formula	symmetry	system	method	remark	result
B-tantala	#15	Ga_Ta defect	DD-RSH-CAM	-	ZPL position for electron capture by a center of charge -1 3.46 eV; lattice reorganization energy λ (e⁻ capture, initial q = -1) 1.99 eV; mean phonon energy E_ph for capture of an electron by the -1 charge state 50 meV; Huang–Rhys factor (lower bound) for electron capture in the -1 charge state 39.9; classical energy barrier to non-radiative electron capture by the defect in charge state -1 0.27 eV; peak emission energy E_em for electron capture at charge -1 (if radiative) 1.47 eV
amorphous In-Ga-Zn-O (In:Ga:Zn = 3:1:2)	-	H atom (of a hydroxyl; nearest O at 0.979 and 1.80 Å; its O has Zn at 2.14 Å (which has 5 O), In at 2.15 Å (6 O), In at 2.57 Å (6 O)) at interstitial H (charge +1; as a hydroxyl; nearest metals Zn at 2.4 Å, In at 2.5 Å, In at 2.7 Å, Ga at 3.0 Å and In at 3.0 Å)	LAK on r2SCAN geometries	such values missed their lab check, which had only other elements; a learned potential made the glass	C_Q(²H) 0.250 MHz; η (EFG) 0.04
EtCp adsorbed on Ni(111)	-	-	RPBE//rev-vdW-DF2	the same calculation in rev-vdW-DF2 missed its lab check	formation energy (reference species: CH4(g), H2(g)) 7.75 eV
aqueous Si(CH3)3-NHSiH3 + HF2⁻ reaction (Si–N cleavage, SiCN cluster model)	-	plus 3 explicit H2O, etchant conc. 1 M, proceeding associatively	r2SCAN-D4/SMD//B3LYP-D4	this method missed its lab check; ωB97M-V's Si-N barriers are far below those from measured etch rates	Gibbs free energy barrier at 25 °C (largest rise from the reactants or any preceding minimum) 76.4 kJ/mol; per-bond log10 TST rate (rate in s⁻¹) for 1 M etchant at T = 25 °C -0.6